Computed values

clean W(110) vs. a-Si3N4 bearing 4.3 NH2/nm² and 4.3 NH/nm², initial uptake of triethylaluminium after the inhibitor (dimethylamino)trimethylsilane (100 Pa; a full layer wherever it stays), p_precursor = 10 Pa
functional: transition-state theory on rev-vdW-DF2//r2SCAN+rVV10 (no better than guessing on published processes)
remark: this method missed its lab check on sticking probabilities; first steps on ideal surfaces, not a film's selectivity; one patch of a glass that a learned potential made; the slab has a lower form; this approach missed its lab check on selectivity; uptake on W(110) is rough
orders of magnitude by which uptake on W(110) is faster than on Si3N4 at 150 °C: -8.8
orders of magnitude by which uptake on W(110) is faster than on Si3N4 at 350 °C: -6.7